{"compound": "orthorhombic intermetallic HfTiW2Mo2", "space_group": "Imm2", "method": "WC", "DOS near EF (about ±0.2 eV) [states/eV per atom]": 0.492}
{"compound": "Ag2CoSn", "space_group": "Pm", "method": "DFT-PBE", "DOS near EF (about ±0.2 eV) [states/eV per atom]": 0.773, "spin polarisation near the Fermi level [%]": -58.47, "highest spin moment of any atom [Bohr magnetons]": 1.583}
{"compound": "Ni3Au3Al2", "space_group": "R3m", "system": "at 20 GPa", "method": "DFT-r2SCAN", "DOS near EF (about ±0.2 eV) [states/eV per atom]": 0.471}
{"compound": "hexagonal close-packed Zr", "system": "(10-10) biaxial strain, ε∥ = +3%, ε⊥ = 0", "method": "PW91+SOC", "DOS near EF (about ±0.2 eV) [states/eV per atom]": 1.106}
{"compound": "CuSnO2", "space_group": "P4mm", "system": "-2% uniaxial strain along [100]", "method": "LDA+SOC", "DOS near EF (about ±0.2 eV) [states/eV per atom]": 0.428, "mean Fermi speed [10⁵ m/s]": 3.391}
{"compound": "rhombohedral Ta2V2C3Si", "space_group": "R3m", "method": "r2SCAN+rVV10", "DOS near EF (about ±0.2 eV) [states/eV per atom]": 0.555}
{"compound": "monoclinic hafnium titanium molybdenum silicide Hf2TiMoSi4", "space_group": "Pm", "system": "biaxial ε∥ = +2%, (001) plane", "method": "r2SCAN+rVV10", "DOS near EF (about ±0.2 eV) [states/eV per atom]": 0.516}
{"compound": "tetragonal barium palladium phosphide BaPd2P2", "space_group": "P4/mmm", "system": "pressurized to 2 GPa", "method": "DFT-r2SCAN", "DOS near EF (about ±0.2 eV) [states/eV per atom]": 0.235}
{"compound": "orthorhombic intermetallic AuCuNiSn", "space_group": "Pmn2_1", "system": "uniaxially strained by +1% along [001], zero transverse strain", "method": "DFT-PBE", "DOS near EF (about ±0.2 eV) [states/eV per atom]": 0.464, "strain energy [meV/atom]": 0.639, "σ_uniaxial (tensile > 0) [GPa]": 1.427}
{"compound": "body-centered cubic Nb", "method": "LDA+SOC", "DOS near EF (about ±0.2 eV) [states/eV per atom]": 1.541, "mean Fermi speed [10⁵ m/s]": 5.511}
{"compound": "tetragonal intermetallic CoPd3", "space_group": "P4/mmm", "system": "pressurized to 4 GPa", "method": "DFT (LDA)", "DOS near EF (about ±0.2 eV) [states/eV per atom]": 1.662, "mean Fermi speed [10⁵ m/s]": 2.031, "spin polarisation near the Fermi level [%]": -47.62, "highest spin moment of any atom [Bohr magnetons]": 1.932, "experiment": "CoPd3 (phase not stated) at ambient pressure: ordered moment = 1.92 μB (for Co, neutron diffraction)"}
{"compound": "Ni5Li4Ga", "space_group": "P4/m", "method": "DFT-PBE", "remark": "doubtful", "DOS near EF (about ±0.2 eV) [states/eV per atom]": 0.503}